Calculated properties

Q: What does r²SCAN give for InPtMg (F-43m, No. 216)?
A: The shear modulus is 24.5 GPa, the Young's modulus is 67.5 GPa, the Poisson ratio is 0.38, the density is 8.79 g/cm³, the hydrostatic bulk modulus is 92.9 GPa and the universal anisotropy index is 0.01.

Task: estimate the r²SCAN result for Al5Mn2Hf (I4/mmm, No. 139).
Answer: shear modulus 93.1 GPa, Young's modulus 215 GPa, Poisson ratio 0.16, density 5.79 g/cm³, hydrostatic bulk modulus 104 GPa and universal anisotropy index 0.11

Q: What does r²SCAN give for BaZn3(BO3)2F2 (P-3)?
A: The shear modulus is 47.2 GPa, the Young's modulus is 121 GPa, the Poisson ratio is 0.29, the density is 5.10 g/cm³, the hydrostatic bulk modulus is 78.4 GPa and the universal anisotropy index is 1.6.

Task: estimate the r²SCAN+rVV10 result for HfMn2Te4 (C2/m, No. 12).
Answer: shear modulus 25.8 GPa, Young's modulus 65.3 GPa, Poisson ratio 0.27, density 7.06 g/cm³, hydrostatic bulk modulus 46.4 GPa and universal anisotropy index 0.26

Task: estimate the r²SCAN result for CeLi3Sb2 (P-3m1, No. 164).
Answer: shear modulus 32.6 GPa, Young's modulus 78.1 GPa, Poisson ratio 0.20, density 4.90 g/cm³, hydrostatic bulk modulus 43.2 GPa and universal anisotropy index 1.1

Task: estimate the r²SCAN result for Al2SbO6 (P4_2/mnm, No. 136).
Answer: shear modulus 111 GPa, Young's modulus 285 GPa, Poisson ratio 0.28, density 5.09 g/cm³, hydrostatic bulk modulus 219 GPa and universal anisotropy index 1.3

Task: estimate the r²SCAN+rVV10 result for Ba8NSe3S3 (R-3m, No. 166).
Answer: shear modulus 22.1 GPa, Young's modulus 56.0 GPa, Poisson ratio 0.27, density 4.52 g/cm³, hydrostatic bulk modulus 40.1 GPa and universal anisotropy index 0.75

Task: estimate the r²SCAN result for Al4InY5 (P4/mmm, No. 123).
Answer: shear modulus 33.6 GPa, Young's modulus 86.0 GPa, Poisson ratio 0.28, density 4.61 g/cm³, hydrostatic bulk modulus 64.7 GPa and universal anisotropy index 4.3

Q: What does r²SCAN give for Pt2Pd2Rh (C2/m, No. 12)?
A: The shear modulus is 79.6 GPa, the Young's modulus is 213 GPa, the Poisson ratio is 0.34, the density is 15.7 g/cm³, the hydrostatic bulk modulus is 221 GPa and the universal anisotropy index is 1.1.

Q: What does r²SCAN give for TaMnPt6 (P4/mmm)?
A: The shear modulus is 109 GPa, the Young's modulus is 286 GPa, the Poisson ratio is 0.31, the density is 19.1 g/cm³, the hydrostatic bulk modulus is 254 GPa and the universal anisotropy index is 0.43.

Q: What does r²SCAN give for AlIr2CaSi (P4/nmm, No. 129)?
A: The shear modulus is 63.3 GPa, the Young's modulus is 167 GPa, the Poisson ratio is 0.32, the density is 9.26 g/cm³, the hydrostatic bulk modulus is 155 GPa and the universal anisotropy index is 0.19.

Q: What does r²SCAN give for InCuLa2S5 (Cmc2_1, No. 36)?
A: The shear modulus is 37.4 GPa, the Young's modulus is 97.6 GPa, the Poisson ratio is 0.31, the density is 5.29 g/cm³, the hydrostatic bulk modulus is 83.4 GPa and the universal anisotropy index is 0.13.

Q: What does r²SCAN+U give for Ca3Ti5O12 (C2/c)?
A: The shear modulus is 59.6 GPa, the Young's modulus is 154 GPa, the Poisson ratio is 0.29, the density is 3.67 g/cm³, the hydrostatic bulk modulus is 123 GPa and the universal anisotropy index is 0.10.

Q: What does r²SCAN give for AuCu4Y (F-43m, No. 216)?
A: The shear modulus is 43.9 GPa, the Young's modulus is 118 GPa, the Poisson ratio is 0.35, the density is 10.2 g/cm³, the hydrostatic bulk modulus is 131 GPa and the universal anisotropy index is 0.01.

Task: estimate the r²SCAN result for AlIrFeTa (F-43m, No. 216).
Answer: shear modulus 97.4 GPa, Young's modulus 256 GPa, Poisson ratio 0.31, density 13.3 g/cm³, hydrostatic bulk modulus 226 GPa and universal anisotropy index 0.60

Task: estimate the r²SCAN result for Cu11Sb3 (Amm2, No. 38).
Answer: shear modulus 37.7 GPa, Young's modulus 102 GPa, Poisson ratio 0.36, density 9.03 g/cm³, hydrostatic bulk modulus 116 GPa and universal anisotropy index 0.60

Task: estimate the r²SCAN+rVV10 result for SrCa2Sb2 (P-3m1).
Answer: shear modulus 18.9 GPa, Young's modulus 47.7 GPa, Poisson ratio 0.27, density 3.80 g/cm³, hydrostatic bulk modulus 32.9 GPa and universal anisotropy index 0.68

Q: What does r²SCAN give for Nb4Mn3Fe (Pmmm)?
A: The shear modulus is 89.5 GPa, the Young's modulus is 236 GPa, the Poisson ratio is 0.32, the density is 8.61 g/cm³, the hydrostatic bulk modulus is 219 GPa and the universal anisotropy index is 0.39.

Task: estimate the r²SCAN result for Mg2Si5N8 (Cc, No. 9).
Answer: shear modulus 112 GPa, Young's modulus 274 GPa, Poisson ratio 0.22, density 2.97 g/cm³, hydrostatic bulk modulus 165 GPa and universal anisotropy index 0.05

Task: estimate the r²SCAN result for ZnCo5Ta2B2 (P4/mbm, No. 127).
Answer: shear modulus 112 GPa, Young's modulus 289 GPa, Poisson ratio 0.29, density 11.4 g/cm³, hydrostatic bulk modulus 230 GPa and universal anisotropy index 1.3

Q: What does r²SCAN+rVV10 give for C10H14 (P2_1/c, No. 14)?
A: The shear modulus is 3.7 GPa, the Young's modulus is 9.7 GPa, the Poisson ratio is 0.31, the density is 1.11 g/cm³, the hydrostatic bulk modulus is 8.5 GPa and the universal anisotropy index is 0.85.

Q: What does r²SCAN+U give for WAlBa2O6 (I4/mmm, No. 139)?
A: The shear modulus is 90.6 GPa, the Young's modulus is 232 GPa, the Poisson ratio is 0.28, the density is 7.67 g/cm³, the hydrostatic bulk modulus is 175 GPa and the universal anisotropy index is 0.29.

Q: What does r²SCAN+rVV10 give for C12H11N3O5 (P2_1, No. 4)?
A: The shear modulus is 5.7 GPa, the Young's modulus is 15.1 GPa, the Poisson ratio is 0.34, the density is 1.60 g/cm³, the hydrostatic bulk modulus is 13.9 GPa and the universal anisotropy index is 9.1.

Q: What does r²SCAN+U give for orthorhombic lithium hexafluoroferrate?
A: The shear modulus is 32.7 GPa, the Young's modulus is 83.3 GPa, the Poisson ratio is 0.27, the density is 3.15 g/cm³, the hydrostatic bulk modulus is 60.4 GPa and the universal anisotropy index is 0.18.

Task: estimate the r²SCAN result for LaY7Sc2 (Immm).
Answer: shear modulus 24.5 GPa, Young's modulus 60.4 GPa, Poisson ratio 0.23, density 4.38 g/cm³, hydrostatic bulk modulus 37.6 GPa and universal anisotropy index 0.22

Q: What does r²SCAN+rVV10 give for WMoTe3Se (P3m1)?
A: The shear modulus is 32.6 GPa, the Young's modulus is 78.1 GPa, the Poisson ratio is 0.20, the density is 8.44 g/cm³, the hydrostatic bulk modulus is 35.3 GPa and the universal anisotropy index is 2.4.

Task: estimate the r²SCAN result for AgPd5Mn4 (Pmmm, No. 47).
Answer: shear modulus 63.1 GPa, Young's modulus 165 GPa, Poisson ratio 0.30, density 9.51 g/cm³, hydrostatic bulk modulus 140 GPa and universal anisotropy index 1.1

Q: What does r²SCAN give for YRhGa (Pnma)?
A: The shear modulus is 29.1 GPa, the Young's modulus is 80.8 GPa, the Poisson ratio is 0.39, the density is 7.69 g/cm³, the hydrostatic bulk modulus is 117 GPa and the universal anisotropy index is 1.8.

Q: What does r²SCAN give for Sr3O6P (Cmc2_1, No. 36)?
A: The shear modulus is 27.5 GPa, the Young's modulus is 71.7 GPa, the Poisson ratio is 0.30, the density is 4.03 g/cm³, the hydrostatic bulk modulus is 59.0 GPa and the universal anisotropy index is 0.85.

Q: What does r²SCAN give for RhSi2 (Cmce, No. 64)?
A: The shear modulus is 77.5 GPa, the Young's modulus is 204 GPa, the Poisson ratio is 0.32, the density is 6.10 g/cm³, the hydrostatic bulk modulus is 188 GPa and the universal anisotropy index is 0.16.

Task: estimate the r²SCAN result for AlAg4Mg5 (P4/mmm, No. 123).
Answer: shear modulus 26.0 GPa, Young's modulus 69.2 GPa, Poisson ratio 0.33, density 5.29 g/cm³, hydrostatic bulk modulus 67.0 GPa and universal anisotropy index 6.5

Task: estimate the r²SCAN+rVV10 result for Ca3GeSe4 (Pmm2).
Answer: shear modulus 32.9 GPa, Young's modulus 81.4 GPa, Poisson ratio 0.24, density 4.19 g/cm³, hydrostatic bulk modulus 51.7 GPa and universal anisotropy index 0.63